evGW@r2SCAN predicts that Ca<sub>2</sub>ZrSnO<sub>6</sub> (space group Pmm2, No. 25) (lattice fixed to that of Pb<sub>2</sub>ZrSnO<sub>6</sub>) has a calculated band gap of 5.48 eV.

DFT (r2SCAN) gives HfNiGe<sub>2</sub> (space group Pmn2<sub>1</sub>, No. 31) a density of states within about 0.2 eV of the Fermi level of 0.385 states/eV per atom.

hybrid DFT (HSE06) gives tetragonal rutile vanadium dioxide (AFM ↑↓↑↓) (remark: doubtful) a largest spin moment on one atom of 0.948 μB.

DFT (r2SCAN) gives Cr<sub>2</sub>Co (space group Fd-3m, No. 227) (remark: doubtful: a missing or small moment may come from starting with too little spin, or none) a volume of 11.1 Å³/atom.

DFT (r2SCAN) gives HfZr<sub>2</sub>PdNi<sub>3</sub>Sb<sub>4</sub> (space group Pm, No. 6) ((001) biaxial strain, ε = -0.8%) a density of states within about 0.4 eV of the Fermi level of 0.444 states/eV per atom, an energy relative to the unstrained cell of 1.320 meV/atom and a mean in-plane stress, positive in tension of -1.329 GPa.

optB88-vdW gives Ti<sub>4</sub>ZrS<sub>10</sub> (space group P-3m1, No. 164) (remark: doubtful: the gap is so narrow that the bands may be crossed or inverted) a calculated band gap of 0.09 eV.

DFT (r2SCAN) gives Sc<sub>5</sub>As<sub>4</sub>S (space group I4/mmm, No. 139) a bulk modulus of 94 GPa.

PET-OMat-S+D3(BJ) (machine-learned potential) gives Ga6AlAs6Sb (space group R3m) (-1.5% biaxial strain in the (11-20) plane) an energy relative to the unstrained cell of 4.474 meV/atom and a mean in-plane stress, positive in tension of -2.041 GPa.